Calculated properties

With DFT (r2SCAN), we obtain for trigonal InNb2CTe2 [P-3m1, No. 164] a formation energy of -0.46 eV per atom.
With r2SCAN+U, we obtain for tetragonal FeGaO2F2 [I4_1md, No. 109] a largest atomic moment of 3.86 μB, a magnetisation of 0.00 T and a lead of parallel spins over the best other order of -194 meV per magnetic atom.
Calculations on monoclinic Eu2As2O7 [C2/m, No. 12] with DFT (r2SCAN) (remark: the magnetic order is undecided) yield a largest atomic moment of 6.64 μB, a magnetisation of 0.92 T, a size of the spin polarisation at Fermi level of 88 % and a lead of parallel spins over the best other order of 1 meV per magnetic atom.
Calculations on monoclinic RhZn13 [C2/m, No. 12] with DFT (r2SCAN) yield a volume of 14.2 Å³ per atom.
Calculations on LaTa8N [P4/nmm] with DFT (r2SCAN) yield a formation energy of -0.26 eV per atom.
Calculations on LiSiON [Pca21] with DFT (PBE) yield a volume of 10.1 Å³ per atom.
Calculations on tetragonal ScMnGa [P4/nmm, No. 129] with DFT (r2SCAN) yield a largest atomic moment of 3.66 μB, a magnetisation of 0.00 T, a size of the spin polarisation at Fermi level of 0.0 % and a lead of parallel spins over the best other order of -123 meV per magnetic atom.
Calculations on trigonal Na2U3F12 [P3, No. 143] with PBEsol, Reuss's bound at 300 K yield a Reuss bulk modulus at 300 K by PBEsol of 50.4 GPa.
Calculations on tetragonal MnPdP [P4/nmm, No. 129] with r2SCAN+rVV10 yield a volume of 13.2 Å³ per atom.
With r2SCAN+rVV10, we obtain for monoclinic KHgAu(CN)3 [C2/m, No. 12] a magnetic moment of 0.00 μB per atom.
Calculations on tetragonal Cs2Ca(O2)2 [I4_1/amd, No. 141] with DFT (r2SCAN) yield a density of 4.56 g/cm³, an energy above competing phases of 205 meV/atom and a cohesive energy of 3.55 eV/atom.
Calculations on rhombohedral LiCrF6 [R-3, No. 148] with r2SCAN+U yield an energy to give off F2 of 1.34 eV per molecule and a mass that the first step gives off as F2 of 5.5 %.
With r2SCAN+U, we obtain for PbFeGaO4 [C2] an energy above competing phases of 25 meV/atom.
Calculations on rhombohedral NaAlS2 [R-3m, No. 166] with r2SCANh yield a volume of 17.8 Å³ per atom.
With DFT (r2SCAN), we obtain for orthorhombic Mo3Se4S2 [Cmcm, No. 63] a volume of 20.9 Å³ per atom.
With DFT (r2SCAN), we obtain for tetragonal FeO2 (iron dioxide) [P4_2/mnm, No. 136] a lead of parallel spins over the best other order of -198.3 meV per magnetic atom.
With DFT (r2SCAN), we obtain for tetragonal AcMnAsO [P4/nmm, No. 129] a density of 7.49 g/cm³, an energy above competing phases of -219 meV/atom and a cohesive energy of 5.30 eV/atom.
Calculations on CrVF5 [C2/c] with DFT (r2SCAN) yield a density of 3.61 g/cm³, an energy above competing phases of 47 meV/atom and a cohesive energy of 4.82 eV/atom.
Calculations on monoclinic NbBr3F6 [C2, No. 5] with r2SCAN+rVV10 yield a density of 3.72 g/cm³, an energy above competing phases of 11 meV/atom and a cohesive energy of 3.79 eV/atom.
Calculations on orthorhombic Ba2Sc4Ac2O11 [Pmmm, No. 47] with DFT (PBE) yield an energy above competing phases of 0 meV/atom.
Calculations on orthorhombic BaB2O4 (barium metaborate) [Pbcn, No. 60] with DFT (r2SCAN) yield a density of 3.75 g/cm³, an energy above competing phases of 9 meV/atom and a cohesive energy of 6.57 eV/atom. Experiment gives BaB2O4 (β, R3c) a density of 3.84 g/cm³ (single crystal, at 273 or 293 K).
With DFT (r2SCAN), we obtain for orthorhombic Ti5Nb4P [Cmcm, No. 63] a volume of 16.9 Å³ per atom.
Calculations on monoclinic Na3AgBi2O6 [C2, No. 5] with DFT (r2SCAN) yield a density of 6.90 g/cm³ and a cohesive energy of 3.58 eV/atom.
Calculations on rhombohedral Cr4Se4Cl3F [R3m, No. 160] with DFT (r2SCAN) yield a volume of 21.2 Å³ per atom.